[r²SCAN with a full core hole] In-Ga-Zn oxide (amorphous, 1:3:2 metal atomic ratio), O atom (neighbours Ga at 1.82 Å (which has 4 O), Zn at 2.04 Å (5 O), In at 2.11 Å (6 O)), defect-free, quenched sample 5, 1 eV broadening, energy scale calibrated to ZnO's measured peak (remark: such values missed their lab check; a learned potential made the glass): energy of the 5th of 5 peaks in the oxygen K-edge X-ray absorption spectrum = 547.2 eV
[r²SCAN with half a core hole] In-Ga-Zn oxide (amorphous, 1:1:2 metal atomic ratio), O atom (of a hydroxyl; neighbours Zn at 1.90 Å (which has 4 O), Zn at 2.06 Å (4 O), In at 2.32 Å (6 O); H at 1.008 Å; 1.01 Å from the defect) at interstitial H (charge +1; as a hydroxyl; nearest metals Zn at 2.4 Å, Zn at 2.6 Å, Zn at 2.8 Å, Ga at 2.9 Å and In at 3.0 Å), 1 eV broadening, energy scale calibrated to ZnO's measured peak (remark: such values missed their lab check; a learned potential made the glass; includes a lasting rearrangement of the glass): energy of the 5th of 5 peaks in the oxygen K-edge X-ray absorption spectrum = 544.6 eV